Computed values

At the r2SCAN+rVV10//rev-vdW-DF2 level, the step with initial state cyclo[CCHCHCHCH]* and final state CHCHCHCCH* on Ru (10-11) (remark: not checked against measurements) shows a surface reaction energy ΔE, each adsorbate in its own cell of -0.54 eV.
According to B3LYP-D4/C-PCM with no outer waters, aqueous-phase [Y(C3H2O4)(H2O)5]+ (capped trigonal prismatic, singlet, ligand bound by 2 carboxyl O; ligand, in any protonation state: malonate) has an Y-O(carboxy) bond length of 2.248 Å, a shortest Y–O_w bond distance of 2.377 Å and an Y–H2O bond length (max) of 2.411 Å.
According to LAK on r2SCAN geometries, a Ga atom (neighbours O at 1.81, 1.84, 1.88 and 1.90 Å; nearest metal Zn at 3.03 Å; 4.19 Å from the defect) at an O vacancy (charge +1; the missing O was bonded to 2 Ga and 1 Zn; nearest metals Ga at 1.6 Å, Ga at 1.8 Å, Zn at 2.5 Å, Ga at 3.0 Å and Zn at 3.3 Å) in non-crystalline Ga-Zn oxide of metal composition Ga:Zn = 1:1 (remark: a learned potential made the glass; this form is never the stable one in HSE06) has a N_s↑ − N_s↓ in the atom's PAW sphere of 0.004 electrons, an on-site p spin magnetisation within the PAW radius of 0.006 electrons and a d spin density integrated over the atom's PAW sphere of 0.002 electrons.
According to r2SCAN+rVV10, one HF molecule in amorphous SiOCN with 11% H (modelled as Si40O40N18C10H14) (at one cell's bottleneck, centred 2.74 Å from the nearest atom of the undisturbed glass, closest contact H to O 2.33 Å) (remark: the glass is a bond-switching model; for the intact gas, which may also react with the glass) has a length of the jump through the saddle point of 2.3 Å, a largest net atomic displacement in the glass network on barrier crossing of 0.1 Å, a single-hop migration barrier from the shallower site (coarser settings) of 0.27 eV and an activation energy for that single hop out of the deeper well (coarser computational settings) of 0.33 eV.
At the r2SCAN molecular dynamics level, one impact of a neutral 15 eV He atom on clean W(100) (incident along the normal, on a line that passes 1.21 Å from W at the top and 1.58 Å from W at the top, slab at 0 K, depths below the host's highest atom, negative above it) (remark: one trajectory, not a mean) shows a potential energy change at 18.2 fs of 8.93 eV, a potential energy change at 22.2 fs of 12.71 eV, a potential energy change at 28.8 fs of 8.28 eV, a potential energy change at 38.3 fs of 4.87 eV, a potential energy change at 44.7 fs of 1.99 eV and a potential energy change at 50.6 fs of 1.72 eV.
At the ωB97X-D3(BJ) level, the gas-phase ligand exchange Rh(acac)(cod) + BH3 → RhH(cod) + BH2OC(CH3)(CHC(CH3)(O)) (acac: acetylacetonate, cod: 1,5-cyclooctadiene) shows a length of the newly formed Rh–H bond in the first product of 1.59 Å, a Rh-H Mayer BO (bond formed, product 1) of 0.89, a Hirshfeld charge of Rh in the first product of 0.26 e, a new B–O bond length in the second product of 1.53 Å, a BO_Mayer(B–O) of the new bond in product 2 of 1.58 and a Hirshfeld partial charge q(B) in the second product of 0.06 e.
At the PBE0-D3(BJ) on r2SCAN+rVV10 geometries level, one Ar atom in low-density amorphous form of SiO2 (at one cell's bottleneck, in a ring of 8 Si and 8 O atoms, centred 2.74 Å from the nearest atom of the undisturbed glass, closest contact Ar to O 2.90 Å) (remark: not checked against measurements; the glass is a bond-switching model) shows a gas permeation barrier, taken as the maximum insertion energy along the easiest path through the glass with respect to the free gas of 0.04 eV and a diffusion barrier (highest point on the lowest-barrier path through the glass, relative to the lowest-energy site) of 0.30 eV.
According to HSE06 ΔSCF on r2SCAN geometries, the O atom (of those within 4 Å) whose 1s level changes most at interstitial H (charge -1) in reduced-density amorphous InGaZnO4 (ρ = 5.53 g cm⁻³) (remark: not checked against measurements; a learned potential made the glass; some sites include a lasting rearrangement of the glass; most sites probably have a lower form) has an O 1s binding energy shift scatter (1σ, 31 sites) of 0.33 eV.
According to r2SCAN meta-GGA, a Ga atom (bonded to 5 O at 1.86 to 2.00 Å) in amorphous In-Ga oxide (In:Ga = 2:1) (defect-free, quenched sample 2) (remark: such values missed their lab check; a learned potential made the glass) has a ⁷¹Ga C_Q of 9.1 MHz and an electric-field-gradient (EFG) asymmetry η of 0.54.
At the r2SCAN+rVV10 level, CoCp2 adsorbed on bare Ti(0001) (coverage 0.84 per nm², intact) (remark: partly dissociated, with a bond stretched by over 18%; may include a change of the slab's magnetic state; the slab's magnetism is unchecked; the slab's magnetism is probably much exaggerated) shows a shortest adsorbate–surface Co–Ti distance of 2.35 Å, a shortest adsorbate–surface C–Ti distance of 2.07 Å, a largest adsorption-induced change in Co-C bond length of 2.455 Å, a maximum change in C–C bond length upon adsorption of 0.130 Å and a largest adsorption-induced change in C-H bond length of 0.028 Å.
According to optB86b-vdW, a 5-layer stack of MoS2 in AbA BcB AbA CaC AbA stacking (sites lettered from the bottom, anions in capitals) (remark: not checked against measurements) has a vacuum-aligned VBM (upper-side vacuum) of -5.485 eV and an E_CBM − E_vac (top side) of -4.522 eV.
At the a collision-limit estimate on ωB97M-V//PBE0-D3(BJ) level, the gas-phase reaction HfCl4(thf) → HfCl4 + THF (thf: tetrahydrofuran) (remark: not checked against measurements) shows a maximum possible log10 k∞ at 200 °C, k∞ in s⁻¹ of 7.8, a maximum possible log10 k∞ at 300 °C, k∞ in s⁻¹ of 9.5 and a maximum possible log10 k∞ at 400 °C, k∞ in s⁻¹ of 10.8.